Simulation summary

Calculations on Ba2SiTeSe3 (No. 11) with PET-MAD-S 1.6 (machine-learned potential) yield a formation energy of -1.6 eV atom⁻¹.
With LDA, we obtain for Tl2NbO3F (No. 107) (remark: doubtful: it relaxed to a cell whose proportions differ from the given one's by over 8%) a cell volume per atom of 16 Å^3/atom.
Calculations on Zr2NiSi (No. 59) with r2SCAN yield a cell volume per atom of 17 Å^3/atom.
Calculations on double perovskite La2FeCoO6 (No. 148) with LDA yield a maximum local spin moment of 3.346 μB.
With r2SCAN, we obtain for Rb2NiBr5 (No. 107) (remark: doubtful) a reciprocal of the direction-averaged inverse hole effective mass of 1.646 m0.
With PBEsol+DMFT, we obtain for Fe3Co (No. 71) (+3% equibiaxial strain in (010)) a largest persistent d-electron local moment in the paramagnet of 2.265 μB and an instantaneous d-shell moment (maximum over sites) of 2.605 μB.
Calculations on SbAl7As8 (No. 25) with PBEsol yield a cell volume per atom of 24 Å^3/atom.
With PBEsol, we obtain for Cu2HgAl2S5 (Cm) a formation energy of -0.7 eV atom⁻¹.
With PBEsol, we obtain for Y5P4Sb (No. 166) (-1.5% equibiaxial strain in (10-10)) a cell volume per atom of 23 Å^3/atom.
Calculations on C52H46O4 (No. 2) with rVV10 yield a lowest Γ-point phonon frequency excluding acoustic modes (imaginary reported as negative) of 37.34 cm^-1.
With PET-OMat-S (machine-learned potential), we obtain for Ir4Rh2NiAl7 (No. 12) a Voigt–Reuss–Hill shear modulus of 66.99 GPa, a VRH Young's modulus of 181.1 GPa, a Poisson's ratio from the Hill-averaged bulk and shear moduli of 0.352, a longitudinal wave speed cL in a polycrystal of 5.220 km/s, a speed of sound (shear waves, polycrystal) of 2.496 km/s and a Debye temperature ΘD from the average sound velocity of 351.1 K.
Calculations on Cd2ZnTe3 (Immm) with r2SCAN yield an a-axis lattice constant of 4.190 Å, a length of lattice vector b of 5.996 Å, a c-axis lattice parameter of 12.72 Å, a density of 6.996 g/cc and an average nearest-neighbor distance of 2.946 Å.